According to r2SCAN, Pt incorporated on the Ga sublattice in cubic ordered Ga0.875Al0.125As (F-43m) (chemically ordered alloy, 4a site, 4 As neighbors, mean bond length 2.46 Å) has a distance from the Pt atom to its nearest neighbour, As (charge 0) of 2.42 Å, a displacement of the Pt atom from the lattice site (charge 0) of 0.08 Å, a distance from the Pt atom to its nearest neighbour, As (charge -1) of 2.43 Å, a displacement of the Pt atom from the lattice site (charge -1) of 0.09 Å, a distance from the Pt atom to its nearest neighbour, As (charge -2) of 2.41 Å and a displacement of the Pt atom from the lattice site (charge -2) of 0.09 Å.

According to LAK on r²SCAN geometries, an In atom (bonded to 5 O; to 4 O without the defect; 2.82 Å from the defect) at interstitial H (charge -1; as a hydroxyl; nearest metals Zn at 2.5 Å, Zn at 2.6 Å, Ga at 2.7 Å, In at 2.7 Å and In at 2.8 Å) in amorphous InGaZnO_x (In/Ga/Zn molar ratio 5/1/6) (remark: such values missed their lab check, which had only other elements; a learned potential made the glass; it may ionize in a larger cell; metals trap two of the electrons, and in HSE06 such forms are almost never as stable as charge +1; includes a lasting rearrangement of the glass) has a quadrupole coupling C_Q of ¹¹⁵In of 135 MHz.

According to harmonic transition-state theory on r²SCAN+rVV10//rev-vdW-DF2, the reaction Ir(EtCp)(chd)* → Ir(cyclo[CH2CHCHCHCHCH])(EtCp)* + H* on Ir(211) precovered with 1.6 (EtCp) per nm² (1.82 nm² cell, chd: 1,3-cyclohexadiene) (remark: the same calculation in rev-vdW-DF2 missed its lab check on clean surfaces' barriers; may be too fast, as any rise to the separated fragments isn't counted) has a log10 of the reaction probability per collision from the gas (300 °C, if the layer doesn't block it) of 0.0.

According to PBEsol ΔSCF on r²SCAN+rVV10 geometries, a Ru atom (in a molecule with no bond to the surface; bonded to 7 C) of intact adsorbed tricarbonyl(1,3-cyclohexadiene)ruthenium on Al2O3 (amorphous, 7.2 surface OH per nm²) (adsorbate coverage of 0.90 per nm²) (remark: not checked against measurements; one small patch, and a learned potential made the glass; the surface is metastable, as it has a lower form; less sure for a transition metal in a compound) has a core-level Ru 3d5/2 binding-energy shift (relative to Ru bonded to 7 C in gaseous Ru(chd)(CO)3) of -0.25 eV.

According to PBE0-D3(BJ)/SMD//B3LYP-D4 with no outer waters, the aqueous conversion of [TiCl(OH)3(H2O)2]⁻ (distorted octahedral, doublet) to [TiCl(OH)3(H2O)]⁻ (trigonal bipyramidal, doublet) (reaction balanced with liquid water) (remark: not checked against measurements) has a standard Gibbs energy change at 25 °C of -14.6 kJ/mol.

At the r²SCAN ΔSCF on r²SCAN+rVV10 geometries level, a C atom (in C8H24N4Ta; bonded to 3 H and N; C-N 1.48 Å; one of 6 alike) of reacted Ta(NMe2)5 (split into C8H24N4Ta (on Al and N) and C2H6N (on Al)) on clean AlN(10-10) (adsorbate coverage of 0.59 per nm²) (remark: its lab check passed, but had no case like this; other products may be lower) shows a core-level C 1s binding energy (from the vacuum level of the adsorbate-free surface, calibrated to one measured line) of 291.21 eV.

According to PBEsol ΔSCF on r²SCAN+rVV10 geometries, an N atom (in a molecule with no bond to the surface; bonded to 2 C and Si) of intact adsorbed trimethyl(pyrrolidino)silane on Ru(0001) fully covered with fcc-site H (adsorbate coverage of 0.99 per nm²) (remark: not checked against measurements; the hole is probably overscreened in this small cell) has a core-level N 1s binding-energy shift (relative to N bonded to 2 C and Si in gaseous SiMe3(NC4H8), after adding the adsorbate-free surface's work function) of -0.78 eV.

According to HSE06-D3(BJ)//r²SCAN+rVV10, the ligand transfer F* + Hacac → acac* + HF, which hands acac to a top Ga atom (originally bonded to 5 F) on amorphous GaF3 (1.39 nm² cell) (remark: r2SCAN+rVV10 missed its lab check on barriers; a lower path may exist; one site of one small amorphous model) has an activation barrier (from the adsorbed state) of 0.90 eV, a transition-state energy (relative to the separated reactants) of -0.55 eV and a reverse barrier (from an intermediate) of 0.42 eV.

According to r²SCAN molecular dynamics, the recoil ejection of H from the surface of p(2×2)-reconstructed Si(100) slab (initially adsorbate-free, tilted dimers) with HBr added at an areal density of 3.4 nm⁻² (outward normal impulse on the hydrogen atom, bound to 1 surface silicon atom and recessed 0.62 Å from the highest atom, recoil energy 3.719 eV, one trajectory in a 1.18 nm² cell at 0 K) has a greatest force pulling the H back of 2.99 eV/Å, a rise of the H at the greatest force of 0.53 Å, an angle of its flight from the normal (as the H comes clear) of 27 degrees, a kinetic energy of its lateral motion (as the H comes clear) of 0.05 eV, a kinetic energy of the slab (as the H comes clear) of 0.03 eV and a largest displacement in the slab (as the H comes clear) of 0.07 Å.

According to r²SCAN+rVV10, the removal of one surface atom as H2O(g) on originally adsorbate-free (001) facet of anatase TiO2 after an uptake of 10.9 HF per nm² (1.28 nm² surface cell) (remark: not checked against measurements; a rebuilt layer, which a real surface needn't reach; an upper bound; the starting surface has a lower form) has a removal energy (at the easiest site found, with any ligands taken from the surface) of 0.61 eV.

At the r²SCAN+rVV10 level, the reaction HBr(g) → Br(surface) + 1/2 H2(g) on initially bare Ag(111), after adsorbing 13.9 Br per nm² (0.86 nm² cell) (remark: this method missed its lab check; a rebuilt layer, which a real surface needn't reach) shows a mean reaction energy (from zero up to this coverage) of -0.82 eV.

According to r²SCAN on r²SCAN+rVV10 geometries, a C atom (bonded to 3 H and N; one of 2 alike) of intact adsorbed SiMe3(NMe2) on hydroxylated wurtzite ZnO(0001), with 5.6 bridging OH per nm² (coverage 0.92 per nm²) (remark: the slab has an unscreened polarization field; a bond of the surface opens) has a Bader charge of C (ground state) of 0.24 e, a Bader charge of C (with the core hole, counting its charge) of -0.83 e, an adsorbate's gain of Bader electrons with the core hole (which overstates the charge transfer) of 0.13 and a range of the initial-state C 1s shifts over the like atoms (highest less lowest) of 0.22 eV.